Calculated properties

formula, system, theory, d(H–Si) at the TS (bond formed) [Å], "R(Si-H) in the transition-state geometry, bond broken [Å]", lower bound on the TS imaginary frequency [cm⁻¹]
"otherwise clean Si(001)-2×1, strained by +1.5% in its plane", "reaction SiH2* → SiH* + H* (decomposition of an adsorbed fragment; the group's H moves to a surface Si atom that is two bonds from its site) bridging the two atoms of one dimer (Si and Si), 2.44 nm² cell", r2SCAN+rVV10, 1.70, 2.08, 882